Computed values

compound  system  method  remark  energy difference from the wurtzite phase, E − E_wurtzite [meV per formula unit]
layered hexagonal AlN (layers constrained to be planar) co-doped with 2.08% Hf on the cation sublattice and 2.08% C on the anion sublattice  stress-free, one quasi-random Al47HfCN47 cell  HSE06 on r2SCAN+rVV10 geometries  not checked against measurements  207.1